Computed values

Within rev-vdW-DF2, cyclo[CCH(O)CHCH2CHCH] adsorbed on Ir(211) is found to have a minimum bond length from adsorbed-species oxygen to surface iridium of 2.08 Å, a minimum bond length from adsorbed-species carbon to surface iridium of 2.08 Å, an O–C bond distance in the adsorbate of 1.44 Å and a length of the longest C-C bond within the adsorbed species of 1.53 Å.